DFT results

Within GGA-PBE, rhombohedral ZrMnO3 [#161] ((0001) biaxial strain, ε = -2%) is found to have a mean atomic volume of 12.1 Å³ per atom.
Within GGA-PBEsol, orthorhombic ordered PbS0.2Se0.8 [#71] is found to have a mean atomic volume of 27.9 Å³ per atom.
Within PET-MAD-S 1.6 (machine-learned potential), rhombohedral ordered SnS0.5Se0.5 [#166] is found to have a mean atomic volume of 26.0 Å³ per atom.
Within r²SCAN, trigonal FeGe2SeTe2 [#156] (remark: not the ground state) is found to have a mean atomic volume of 23.7 Å³ per atom.
Within SevenNet-0 (machine-learned potential), rhombohedral ZrMg2GeO6 [#146] is found to have a mean atomic volume of 11.0 Å³ per atom.
Within GGA-PBE, orthorhombic SnCrNb [#46] is found to have a mean atomic volume of 17.9 Å³ per atom.
rhombohedral V5CN4 [#166] ((11-20) biaxial strain, ε = +2%) was studied in GGA-PBEsol, where its mean atomic volume equals 8.7 Å³ per atom.
Within GGA-PBE, SrCaZr2O6 [Fm-3m] is found to have a mean atomic volume of 14.4 Å³ per atom.
trigonal GaInNAs [#156] ((0001) biaxial strain, ε = -1%) was studied in PET-MAD-S 1.6+D3(BJ) (machine-learned potential), where its mean atomic volume equals 18.4 Å³ per atom.
Hf2ZrC3 [Cmmm] was studied in GGA-PBE, where its mean atomic volume equals 12.7 Å³ per atom.
Within GGA-PBE, orthorhombic NbPb2LaO6 [#38] is found to have a mean atomic volume of 18.7 Å³ per atom.
Within GFN1-xTB (tight binding), rhombohedral ordered AlAs0.75Sb0.25 [#160] is found to have a mean atomic volume of 22.6 Å³ per atom.
ZrGa8 [I4/mmm] was studied in PET-OMAD-S (machine-learned potential), where its mean atomic volume equals 17.2 Å³ per atom.
Within r²SCAN, trigonal InSc4BAs6 [#156] is found to have a mean atomic volume of 24.6 Å³ per atom.
TiMo3Se3Te5 [P3m1] (-1.5% biaxial strain in the (0001) plane) was studied in rev-vdW-DF2, where its mean atomic volume equals 23.3 Å³ per atom.
Within GGA-PBE, AgGaB4C4 [P2/m] is found to have a mean atomic volume of 10.6 Å³ per atom.